First-principles data

| Compound | Symmetry | Method | Result |
|---|---|---|---|
| Eu2Sc2Sn2O | I4/mmm | DFT (r2SCAN) | Eu 5d partial density of states at the Fermi level per eV per Eu atom 0.077; Eu 4f partial density of states at the Fermi level per eV per Eu atom 0.15; Sc 3d partial density of states at the Fermi level per eV per Sc atom 0.20; Sn 5s partial density of states at the Fermi level per eV per Sn atom 0.005; Sn 5p partial density of states at the Fermi level per eV per Sn atom 0.091; O 2p partial density of states at the Fermi level per eV per O atom 0.015 |
| Ga$_2$AgYb | No. 62 | DFT (r2SCAN) | Yb 5d partial density of states at the Fermi level per eV per Yb atom 0.40; Yb 4f partial density of states at the Fermi level per eV per Yb atom 1.39; Ag 4d partial density of states at the Fermi level per eV per Ag atom 0.053; Ga 4s partial density of states at the Fermi level per eV per Ga atom 0.023; Ga 4p partial density of states at the Fermi level per eV per Ga atom 0.30 |
| Mn$_4$MoTa | No. 216 | DFT (r2SCAN) | Ta 5d partial density of states at the Fermi level per eV per Ta atom 1.29; Mo 4d partial density of states at the Fermi level per eV per Mo atom 0.74; Mn 3d partial density of states at the Fermi level per eV per Mn atom 0.88 |
| Ir$_2$RuLa$_6$Br$_3$ | No. 12 | r2SCAN+rVV10 | La 5d partial density of states at the Fermi level per eV per La atom 0.50; La 4f partial density of states at the Fermi level per eV per La atom 0.040; Ru 4d partial density of states at the Fermi level per eV per Ru atom 0.085; Ir 5d partial density of states at the Fermi level per eV per Ir atom 0.057; Br 4p partial density of states at the Fermi level per eV per Br atom 0.032 |
| Pd2Ag2Au7 | Immm | DFT (r2SCAN) | Pd 4d partial density of states at the Fermi level per eV per Pd atom 0.34; Ag 4d partial density of states at the Fermi level per eV per Ag atom 0.069; Au 5d partial density of states at the Fermi level per eV per Au atom 0.088 |
| CuCoHf$_4$ | No. 123 | DFT (r2SCAN) | Hf 5d partial density of states at the Fermi level per eV per Hf atom 0.62; Co 3d partial density of states at the Fermi level per eV per Co atom 0.43; Cu 3d partial density of states at the Fermi level per eV per Cu atom 0.072 |
| IrSrO$_3$ | No. 167 | DFT (r2SCAN) | Sr 4d partial density of states at the Fermi level per eV per Sr atom 0.039; Ir 5d partial density of states at the Fermi level per eV per Ir atom 1.09; O 2p partial density of states at the Fermi level per eV per O atom 0.22 |
| Pd$_4$Ni | No. 139 | DFT (r2SCAN) | Ni 3d partial density of states at the Fermi level per eV per Ni atom 0.98; Pd 4d partial density of states at the Fermi level per eV per Pd atom 0.83 |
| Zn$_{16}$Nb | No. 63 | DFT (r2SCAN) | Nb 4d partial density of states at the Fermi level per eV per Nb atom 1.00; Zn 3d partial density of states at the Fermi level per eV per Zn atom 0.006 |
| ZnPd$_4$Sr$_2$As$_3$ | No. 115 | DFT (r2SCAN) | Sr 4d partial density of states at the Fermi level per eV per Sr atom 0.38; Pd 4d partial density of states at the Fermi level per eV per Pd atom 0.39; Zn 3d partial density of states at the Fermi level per eV per Zn atom 0.007; As 4s partial density of states at the Fermi level per eV per As atom 0.049; As 4p partial density of states at the Fermi level per eV per As atom 0.57 |
| Ag$_5$Ba | No. 191 | DFT (r2SCAN) | Ba 5d partial density of states at the Fermi level per eV per Ba atom 1.22; Ag 4d partial density of states at the Fermi level per eV per Ag atom 0.067 |
| Os$_2$Ac$_3$O$_{10}$ | No. 12 | DFT (r2SCAN) | Ac 6d partial density of states at the Fermi level per eV per Ac atom 0.060; Ac 5f partial density of states at the Fermi level per eV per Ac atom 0.021; Os 5d partial density of states at the Fermi level per eV per Os atom 1.00; O 2p partial density of states at the Fermi level per eV per O atom 0.18 |
| In$_2$Rh$_4$CrSc | No. 123 | DFT (r2SCAN) | Sc 3d partial density of states at the Fermi level per eV per Sc atom 0.12; Cr 3d partial density of states at the Fermi level per eV per Cr atom 1.37; Rh 4d partial density of states at the Fermi level per eV per Rh atom 0.53; In 5s partial density of states at the Fermi level per eV per In atom 0.008; In 5p partial density of states at the Fermi level per eV per In atom 0.12 |
| In$_3$CuLa$_3$Ge$_2$ | No. 189 | DFT (r2SCAN) | Ge 4p partial density of states at the Fermi level per eV per Ge atom 0.40 |
| Bi$_2$Sn$_2$Au$_2$Pt | No. 12 | DFT (r2SCAN) | Pt 5d partial density of states at the Fermi level per eV per Pt atom 0.20; Au 5d partial density of states at the Fermi level per eV per Au atom 0.085; Sn 5s partial density of states at the Fermi level per eV per Sn atom 0.073; Sn 5p partial density of states at the Fermi level per eV per Sn atom 0.39; Bi 6s partial density of states at the Fermi level per eV per Bi atom 0.031; Bi 6p partial density of states at the Fermi level per eV per Bi atom 0.39 |
| Ni$_6$La$_{12}$P | No. 204 | DFT (r2SCAN) | La 5d partial density of states at the Fermi level per eV per La atom 1.23; La 4f partial density of states at the Fermi level per eV per La atom 0.13; Ni 3d partial density of states at the Fermi level per eV per Ni atom 0.27; P 3p partial density of states at the Fermi level per eV per P atom 0.33 |
| Ni$_2$ErP$_2$ | No. 139 | DFT (r2SCAN) | Er 5d partial density of states at the Fermi level per eV per Er atom 0.27; Ni 3d partial density of states at the Fermi level per eV per Ni atom 0.34; P 3p partial density of states at the Fermi level per eV per P atom 0.17 |
| Mg2Pd5As2 | P4/mmm | DFT (r2SCAN) | Pd 4d partial density of states at the Fermi level per eV per Pd atom 0.25; As 4s partial density of states at the Fermi level per eV per As atom 0.025; As 4p partial density of states at the Fermi level per eV per As atom 0.44 |
| Mg6RhBi2 | Immm | r2SCAN+rVV10 | Rh 4d partial density of states at the Fermi level per eV per Rh atom 0.13; Bi 6s partial density of states at the Fermi level per eV per Bi atom 0.021; Bi 6p partial density of states at the Fermi level per eV per Bi atom 0.32 |
| Ga$_4$Ag$_8$Sr | No. 139 | DFT (r2SCAN) | Sr 4d partial density of states at the Fermi level per eV per Sr atom 0.47; Ag 4d partial density of states at the Fermi level per eV per Ag atom 0.044; Ga 4s partial density of states at the Fermi level per eV per Ga atom 0.073; Ga 4p partial density of states at the Fermi level per eV per Ga atom 0.34 |
| Fe$_2$YBa$_3$O$_8$ | No. 164 | r2SCAN+U | Ba 5d partial density of states at the Fermi level per eV per Ba atom 0.058; Y 4d partial density of states at the Fermi level per eV per Y atom 0.035; Fe 3d partial density of states at the Fermi level per eV per Fe atom 0.92; O 2p partial density of states at the Fermi level per eV per O atom 0.92 |
| InZn$_3$Pd$_6$ | No. 11 | DFT (r2SCAN) | Pd 4d partial density of states at the Fermi level per eV per Pd atom 0.20; Zn 3d partial density of states at the Fermi level per eV per Zn atom 0.008; In 5s partial density of states at the Fermi level per eV per In atom 0.080; In 5p partial density of states at the Fermi level per eV per In atom 0.40 |
| Sr2Pt5Cu5 | Pmmm | DFT (r2SCAN) | Sr 4d partial density of states at the Fermi level per eV per Sr atom 0.11; Pt 5d partial density of states at the Fermi level per eV per Pt atom 0.41; Cu 3d partial density of states at the Fermi level per eV per Cu atom 0.13 |
| AgNi$_2$Y$_2$ | No. 65 | DFT (r2SCAN) | Y 4d partial density of states at the Fermi level per eV per Y atom 0.87; Ni 3d partial density of states at the Fermi level per eV per Ni atom 0.55; Ag 4d partial density of states at the Fermi level per eV per Ag atom 0.060 |